Within DFT-r2SCAN, orthorhombic intermetallic PdAg14Au (Amm2) is found to have a volume of 17.1 Å³/atom.
orthorhombic intermetallic Ca6Ag5Zn (Cmmm) was studied in DFT-r2SCAN, where its volume equals 24.9 Å³/atom.
hexagonal intermetallic FeIr5 (P-62m) was studied in DFT-r2SCAN, where its volume equals 13.9 Å³/atom.
PbMnO3 (C2/c) was studied in r2SCAN+U, where its volume equals 11.8 Å³/atom.
orthorhombic intermetallic RhPt3Zn (Cmcm) was studied in DFT-r2SCAN, where its volume equals 14.6 Å³/atom.
SrMn4S8 (R-3m) was studied in DFT-r2SCAN, where its volume equals 22.7 Å³/atom.
tetragonal intermetallic Sr2Rh3CuZn4 (P-4m2) was studied in DFT-r2SCAN, where its volume equals 18.6 Å³/atom.
Within r2SCAN+rVV10, ZnSb4(NH3)6S7 (P-1) is found to have a volume of 13.7 Å³/atom.
Within DFT-r2SCAN, orthorhombic yttrium scandium sulfide (YSc2S3) (Immm) is found to have a volume of 18.9 Å³/atom.
Within DFT-r2SCAN, orthorhombic calcium rhodium silicide (Ca2RhSi3) (Fmmm) is found to have a volume of 20.7 Å³/atom.
MnO(SO4) (P-1) was studied in r2SCAN+U, where its volume equals 11.6 Å³/atom.
tetragonal scandium magnesium tin nitride (Sc2MgSnN) (P4/mmm) was studied in DFT-r2SCAN, where its volume equals 17.2 Å³/atom.